Computed values

D022 titanium trialuminide, vanadium-on-aluminum substitution (site 2 of 2), 1 in 27 by optPBE-vdW (remark: doubtful: it includes the strain energy of another functional's geometry) -> substitution energy 1.18 eV
ZnWO4 (zinc tungstate) in P2/c, cobalt-on-zinc substitution (Co_Zn), 1 in 8 by r²SCAN -> substitution energy 0.92 eV
Pt3CoSc2Si4 in P-4m2, arsenic-on-silicon substitution (As_Si) (site 3 of 3), 1 in 16 by optPBE-vdW (remark: doubtful: it includes the strain energy of another functional's geometry) -> substitution energy 0.60 eV
Zr3Se2Te4 in P-3m1, tin-on-zirconium substitution (Sn_Zr) (next to 6 Te), 1 in 12 by HSE06+D3(BJ) -> substitution energy 3.54 eV
KSrSb in P63/mmc, Cs substituting for K, 1 in 16 by rev-vdW-DF2 (remark: doubtful: it includes the strain energy of another functional's geometry) -> substitution energy 0.31 eV
SnHfSSe3 in P2/m, gallium-on-tin substitution (Ga_Sn) (next to 2 S and 4 Se), 1 in 4 by r2SCAN+D3(BJ) -> substitution energy 0.51 eV
Au3Ni2Ti3 in P-62m, tantalum-on-titanium substitution (Ta_Ti), 1 in 9 by HSE (remark: doubtful: it includes the strain energy of another functional's geometry) -> substitution energy 0.87 eV
NiTi2 in Fd-3m, hafnium-on-titanium substitution (Hf_Ti) (6-fold site), 1 in 16 by r2SCAN+rVV10 -> substitution energy 0.22 eV